crystal  space group  case  method  result
tetragonal Zn₂TiO₄  -  Cu_Zn defect (6-fold site), on 1 of 8 sublattice sites  r2SCAN+D3(BJ)  total magnetization of the cell 1 Bohr magnetons; maximum local spin moment 0.676 Bohr magnetons
NaIn2I3  Immm  (001) surface, 7.2 Å film  r²SCAN  ionization potential (IP) 5.30 eV
La₃Co  Pnma  -  PBEsol  electronic density of states near the Fermi level (within about 0.4 eV) 1.164 states/eV per atom
(101̄0) La₆In₂Sb surface  P6̄2m  7.5 Å thick film  HSE06  electronic density of states near the Fermi level (within about 0.2 eV) 1.298 states/eV per atom